Calculated properties

| formula | case | functional | remark | formation energy at the electrode's Fermi level (against N2 molecules and O2 molecules) [eV] |
|---|---|---|---|---|
| N on O's site in a stack of amorphous HfO2 between TiN(001) electrodes with 5.2 more O per nm² | 4.7 Å from the electrode's outer plane at interface 1, in the amorphous HfO2, at a site bonded to 3 Hf, 8.6×10¹³ per cm² | hybrid DFT (HSE06) | one site in one model; includes a wider rearrangement of the stack; not checked against measurements | 4.10 |